Simulation summary

| Crystal | Symmetry | System | Method | Remark | Result | expt. |
|---|---|---|---|---|---|---|
| AgSbS₂ | No. 47 | biaxial ε_∥ = +0.8%, (001) plane | GGA-PBEsol | - | theoretical E_gap 0.0 eV | unstrained AgSbS2 (phase not stated): band gap = 1.72 eV |
| Li2TaPO6 | R3 | - | GGA-PBE | - | conduction-band effective mass 1.20 m_e | - |
| WMoO₄ | No. 187 | biaxial ε_∥ = -2%, (0001) plane | PET-OMat-S+D3(BJ) (machine-learned potential) | without LO-TO splitting | top zone-centre optical mode 750 cm⁻¹ | - |
| AlGaP₂ | No. 115 | biaxial ε_∥ = -2%, (001) plane | PET-OMat-S (machine-learned potential) | - | strain energy E_s 6.985 meV atom⁻¹; mean in-plane stress σ_∥ (positive = tensile) -2.725 GPa | - |
| cobalt blue (CoAl₂O₄) | - | biaxial ε_∥ = +2.4%, (001) plane | GGA-PBEsol | - | lowest optical-branch frequency at the BZ center (negative for an imaginary mode) 177.8 cm⁻¹ | - |
| HgCdSTe | R3m | at 1 GPa | CHGNet 0.3.0 (machine-learned potential) | - | cell volume per atom 30 Å3/atom | - |
| L12 LaPb3 | Pm-3m | - | AM05 | - | lowest optical-branch frequency at the BZ center (negative for an imaginary mode) 55.20 cm⁻¹ | - |
| ZrMoCS | No. 156 | P3m1 atomic arrangement with 50% mixed pairs | GGA-PBE | - | electronic DOS in a window of about ±0.4 eV centered on the Fermi energy 0.518 states/eV per atom | - |
| NbSe₂Br₂ | No. 12 | biaxial ε_∥ = +3.6%, (001) plane | PBE+D3(BJ) | doubtful | static dielectric constant κ 9 | - |
| Hg₂BiCl | No. 160 | - | GGA-PBE | - | electronic DOS in a window of about ±0.2 eV centered on the Fermi energy 0.205 states/eV per atom | - |
| Ag₂GaAlO₄ | No. 164 | - | MACE-MPA-0 (machine-learned potential) | - | C44 29.23 GPa; Voigt-Reuss-Hill Poisson ratio ν_VRH 0.317 | - |
| GeSnO₄ | No. 65 | +3% uniaxial deformation along [010], cell otherwise fixed | HSE06@PBE | - | theoretical minimum vertical band gap 2.517 eV | - |